Calculated properties

We ran DFT-r2SCAN on Mg6Ga5Bi in Cmmm and found that its Ga 4s partial density of states at the Fermi level per eV per Ga atom is 0.093, its Ga 4p partial density of states at the Fermi level per eV per Ga atom is 0.47, its Bi 6s partial density of states at the Fermi level per eV per Bi atom is 0.037 and its Bi 6p partial density of states at the Fermi level per eV per Bi atom is 0.38.
We ran DFT-r2SCAN on LaRhAsF in P4/nmm and found that its bare plasma frequency ωpl is 1.89 eV, its root-mean-square Fermi velocity is 3.17 ×10⁵ m/s, its resistivity–mean free path product (ρλ) is 46.1 ×10⁻¹⁶ Ω m², its smallest intraband plasma frequency is 1.00 eV, its plasma frequency along the direction where it is highest is 2.21 eV and its ρλ product along the best axis is 34.1 ×10⁻¹⁶ Ω m².
We ran DFT-r2SCAN on Tl2MgO4 in Imma and found that its conduction-band density-of-states effective mass is 0.17 m₀, its effective density of states at the conduction band edge at 300 K is 1.7e+18 per cm³, its energy separation between the two lowest conduction bands is 2.14 eV, its effective mass (holes) is 1.9 m₀, its mh* (DOS) is 3.5 m₀ and its Nv at 300 K is 1.6e+20 per cm³.
When Ti5MnAl2 in I4/mmm is calculated with DFT-r2SCAN (remark: metallic, and in good metals electrons carry most of the heat), the B/G is 1.91, the longitudinal wave velocity is 6.05 km s⁻¹, the shear-wave speed cs is 3.36 km s⁻¹, the average speed of sound is 3.74 km s⁻¹, the Debye temp. is 444 K and the κL,min is 1.1 W m-1 K-1.